Computed values

Crystal & Theory & Result \\
\hline
MoI on Mo(111) & rev-vdW-DF2 & net atoms-in-molecules (AIM) charge of the adsorbate -0.49 e; change in work function due to adsorption of one adsorbate per 1.2 nm² -0.04 eV; highest unscaled harmonic adsorbate frequency ω_max 209 cm⁻¹ \\
RuO(CH2CHCHCH2) on Ru(10-11) & rev-vdW-DF2 & net atoms-in-molecules (AIM) charge of the adsorbate -0.78 e; change in work function due to adsorption of one adsorbate per 0.93 nm² -0.74 eV; highest unscaled harmonic adsorbate frequency ω_max 3078 cm⁻¹ \\